{"formula": "Ga3NP2", "sg": "I-4m2", "case": "biaxial ε∥ = -0.75%, (001) plane", "xc": "PET-OMat-S (machine-learned potential)", "average volume per atom [Å³ per atom]": 17}